With DFT (PBEsol), we obtain for a (100) film of TiMo2Al2 (about 10 Å thick (on the ordered crystal's own axes), with Co for the outermost Al) a mean nearest-neighbour distance of 2.499 Å, a vertical distance between the top and bottom atoms of 8.471 Å and a substituent–host NN distance in the slab of 2.364 Å.
With r2SCAN meta-GGA, we obtain for the (10-10) Ni3Pt surface in R-3m (4.5 Å film) a mean nearest-neighbour distance of 2.420 Å, a distance between the top and bottom atomic planes of the slab of 3.509 Å and a minimum interatomic distance of 2.338 Å.
With DFT (PBEsol), we obtain for a (110) film of Au5Bi4Cu (about 12 Å thick, with P for the outermost Bi) a mean nearest-neighbour distance of 2.559 Å, a vertical distance between the top and bottom atoms of 9.517 Å and a substituent–host NN distance in the slab of 2.362 Å.
With r2SCAN meta-GGA, we obtain for the (1 1 0) MoTiV2 surface in F-43m (6.5 Å film) a mean nearest-neighbour distance of 2.575 Å, a distance between the top and bottom atomic planes of the slab of 4.356 Å and a minimum interatomic distance of 2.474 Å.